Simulation summary

crystal & system & functional & remark & result \\
\hline
clean, flat (001) facet of MnP-structured PdSi with Si termination & cut leaving the top layer 0.73 Å over a (Pd) layer, smallest surface repeat unit & PBEsol + Boltzmann transport & the same calculation in r2SCAN missed its lab check on pure metals & diffuseness 1 - p of electron scattering (share of drift momentum lost, 0 if specular) 0.226; added resistivity times thickness per surface of a thick film (averaged over current directions) 4.58 μΩ cm nm; added resistivity times thickness per surface of a thick film (current along [010]) 7.94 μΩ cm nm; added resistivity times thickness per surface of a thick film (current along [100]) 1.21 μΩ cm nm; diffuseness 1 - p of electron scattering (share of drift momentum lost, 0 if specular) (before relaxation) 0.216; added resistivity times thickness per surface of a thick film (if it were fully diffuse) 20.26 μΩ cm nm \\
one W atom on free-standing graphene with a six-atom hole (one ring) & where it lands & r2SCAN+rVV10 & the spin state depends on the k-mesh & Hirshfeld moment of W 2.66 μB; net spin moment 2 μB \\
gas-phase reaction [In(OEt)]2 → 2 In(OEt) & - & a collision-limit estimate on r2SCAN-D4//PBE0-D3(BJ) & not checked against measurements & log10 of an upper bound on the high-pressure rate constant in s⁻¹ (200 °C) 1.5; log10 of an upper bound on the high-pressure rate constant in s⁻¹ (300 °C) 4.5; log10 of an upper bound on the high-pressure rate constant in s⁻¹ (400 °C) 6.6 \\
van der Waals heterostructure of monolayer MoSe$_2$ on polar monolayer Ga$_2$Se$_3$ (α-In$_2$Se$_3$ structure) & 2×2 overlayer on a (√3×√3)R30° polar substrate strained to fit, tetrahedral side up, substrate P↑ (toward MoSe$_2$) & HSE06 on r2SCAN+rVV10 geometries & not checked against measurements & calculated band gap 1.64 eV \\